Simulation summary

trigonal AlSiTe₃ in #162 was studied in a search for surface states (r2SCAN), where its surface band gap (semilocal DFT) equals 1.59 eV.

cubic Ti-Zn compound TiZn in #227 was studied in DFT-r2SCAN, where its G-modulus equals 43 GPa and its Young's modulus of elasticity equals 115 GPa.

Within r2SCAN+U, Reuss's bound at 300 K, perovskite CaMoO₃ is found to have a K_R (300 K, r2SCAN+U) of 170.9 GPa.

Within r2SCAN+rVV10, a (311) slab of cubic Li₂CdSb (lithium cadmium antimonide) in #225 is found to have a vacuum work function of 3.6 eV.